Computed values

We ran optB88-vdW on rev-vdW-DF2 geometries on an ordered monolayer of the carboxylic acid C19H38O2 (R-COOH → RCOO* + H*, R = octadecyl, H* on a surface anion) on adsorbate-free α-Al2O3(0001) (remark: not checked against measurements; a small difference, which magnifies errors; at one density or more, a surface atom has sunk, which raises the work function, and another form may be as low) and found that its energy change per molecule added on taking the packing density from 2.56 to 3.41 per nm² (negative if energy is released) is -5.9 eV.
When an inhibitor layer of thiophene (bound by thiophene → C4H4S*) on clean (110) surface of tungsten (1.48 nm² supercell) is calculated with r2SCAN+rVV10 (remark: this method missed its lab check on layers' densities and losses), the ΔE_rxn per added molecule, 0 → 0.7 nm⁻² is -4.52 eV, the ΔE_rxn per added molecule, 0.7 → 1.3 nm⁻² is -4.60 eV, the ΔE_rxn per added molecule, 1.3 → 2 nm⁻² is -4.63 eV, the ΔE_rxn per added molecule, 2 → 2.7 nm⁻² is -3.44 eV and the ΔE_rxn per added molecule, 2.7 → 3.4 nm⁻² is -0.51 eV.
We ran r2SCAN+rVV10 on rev-vdW-DF2 geometries on an ordered monolayer of the phosphonic acid C12H24F3O3P (R-PO(OH)2 → RPO3H* + H*, R = 12,12,12-trifluorododecyl, H* on a surface anion) on clean Cu2O(111) (remark: not checked against measurements; a non-stoichiometric surface may be more stable; a small difference, which magnifies errors; at one density or more, includes a rearrangement of the surface; at one density or more, a proton has passed between the heads, so the equation gives their average form) and found that its energy change per molecule added on taking the packing density from 2.15 to 3.23 per nm² (negative if energy is released) is -3.0 eV.
We ran r2SCAN+rVV10 on an inhibitor layer of HCOOH (bound by HCOOH + OH* → CHO2* + H2O) on methylated amorphous SiO2 (a model of SiOCH), with 2.8 Si-CH3 and 1.4 OH per nm² (1.45 nm² cell) (remark: this method missed its lab check on layers' densities and losses; another form might fill its gaps; one patch of a glass that a learned potential made; the full layer is unfavourable at 200 °C and 100 Pa; the slab may have a lower form) and found that its ΔE_rxn per added molecule, 0.7 → 1.4 nm⁻² is 0.51 eV.